TiSi3O8 (C2) by DFT-PBE (remark: doubtful) -> hole eff. mass (directional harmonic avg.) 2.453 m₀
ordered AgTa0.5Nb0.5O3 (R-3), +1% strain applied along the [0001] axis by PET-MAD-S 1.6 (machine-learned potential) -> average volume per atom 12.1 Å³/atom
NiCrTe2 (P-3m1) by DFT-PBEsol -> magnetic moment per atom 0.66 μB per atom
ordered AlSb0.75As0.25 (P-43m) by WC -> effective mass of electrons 0.17 m₀
V3HfSe8 (P1) by MACE-MPA-0 (machine-learned potential) (remark: without LO-TO splitting) -> highest optical phonon frequency at Γ 217 cm^-1
PbYPTe (P4/mmm) by vdW-DF-cx (remark: without LO-TO splitting) -> highest optical phonon frequency at Γ 177 cm^-1
KSn2AsBr2 (P-6m2) by rev-vdW-DF2 -> average volume per atom 30.9 Å³/atom
ordered Sn0.25Si0.75 (Fmm2), -1.5% biaxial strain parallel to (010) by DFT-PBE (remark: without LO-TO splitting) -> highest optical phonon frequency at Γ 476 cm^-1